DFT results

phosphorus interstitial in the subsurface region of Nb(110) (energetically most favourable site 2.15–4.3 Å into the slab, at 1.6 P atoms per square nanometre) was studied in rev-vdW-DF2 (remark: this method missed its lab check on pure metals), where its incorporation energy of P with μ_P = E(PH3) − 3/2 E(H2) (gas-phase molecules, negative when exothermic) equals -0.18 eV and its relative energy (on-surface phosphorus taken as zero) equals 2.07 eV.
Mg on Ta's site in TaC in Fm-3m was studied in r2SCAN meta-GGA (remark: not checked against measurements), where its solution energy of Mg relative to bulk Mg and bulk Ta equals 1.13 eV.
Within r2SCAN meta-GGA, an O atom (bonded to 2 In and 1 Ga; 3.68 Å from the defect) at interstitial H (charge -1; as H on metal; nearest metals In at 1.7 Å, In at 2.3 Å, Ga at 3.0 Å, In at 3.1 Å and Ga at 3.1 Å) in a-In-Ga-O (cation ratio In:Ga = 1:2) (remark: not checked against measurements; a learned potential made the glass; usually not the lowest form at this charge; without the cell's charged background, about 0.2 eV higher per unit of positive charge; with the core hole its sign may differ) is found to have an initial-state chemical shift of the O 1s binding energy from its mean in the defect-free film of -0.58 eV and an O 1s BE shift (initial state only, same atom, defective minus pristine) of 0.01 eV.
Within harmonic transition-state theory on r2SCAN+rVV10//rev-vdW-DF2, dissociation of adsorbed cyclo[C(CH3)(NCH3)N(CH3)SiH2] into adsorbed cyclo[C(CH3)(NCH3)N(CH3)SiH] and adsorbed H on the Ni/Si-terminated NiSi(010) slab (axis convention b < a < c) (remark: the same calculation in rev-vdW-DF2 missed its lab check on barriers; a bond is so stretched that an adsorbate may be little more than its pieces; no saddle, as the path falls straight to the products) is found to have a log₁₀ of the forward rate constant k_f (s⁻¹) at 200 °C of 13.0, a log₁₀ of the forward rate constant k_f (s⁻¹) at 300 °C of 13.1 and a log₁₀ of the forward rate constant k_f (s⁻¹) at 400 °C of 13.1.
interstitial H in amorphous In-W-Zn-O with an In:W:Zn atomic ratio of 3:1:2 (averaged over sites) was studied in HSE06 (relaxed in HSE06) (remark: a learned potential made the glass; probably too shallow; leaves out levels buried in the valence band, so may be too shallow), where its position of the filled H Kohn–Sham state relative to the CBM at charge -1 equals -2.70 eV.
Within LC-ωPBE-D3(BJ)/SMD//B3LYP-D4, the aqueous CH3C(O)OOH oxidation of Si-C in Si(OSiH3)2(OH)-CH3, a cluster model for low-k organosilicate glass (3 extra explicit H2O, [etchant] = 1 M, multistep oxidation pathway) (remark: this method missed its lab check) is found to have a Gibbs free energy of association of the separated reactants into the reactant complex at 25 °C of 20.1 kJ mol⁻¹, a relative Gibbs free energy of TS1 (Si-O bond forming and 3 H transfers, 25 °C, separated reactants set to zero) of 102.5 kJ mol⁻¹, a Gibbs free energy change for forming the intermediate adduct from the separated reactants at 25 °C of 72.7 kJ mol⁻¹, a Gibbs energy of the second transition state relative to the separated reactants (C-O forms, Si-C breaks, O-O breaks and 3 H transfers, 25 °C) of 182.5 kJ/mol and a relative Gibbs energy of the post-reaction complex (25 °C, separated reactants as zero) of -315.3 kJ mol⁻¹.
atomic O adsorbed on Ru(10-15) precovered with 1.2 chd per nm² (1.69 nm² cell, chd: 1,3-cyclohexadiene) was studied in rev-vdW-DF2, where its Bader charge on the adsorbate (net) equals -0.84 e, its Δφ on adsorption equals 0.11 eV and its highest harmonic vibrational frequency of the adsorbate equals 540 cm^-1.
O3 adsorbed on O-precovered Ir(211) with 9.1 O atoms per nm² (simulation cell of 1.09 nm² in the surface plane) was studied in rev-vdW-DF2 (remark: this method missed its lab check on clean surfaces; the layer rearranges into a higher form than its reference, and a lower one may exist; an adsorbed state may be short-lived; it may split as it lands; a stray imaginary mode, so a lower structure may lie near; the layer has a lower arrangement that the search missed; the search may have missed a lower arrangement of the layer), where its shift in adsorption energy vs. the clean surface (positive if weaker) equals 2.40 eV.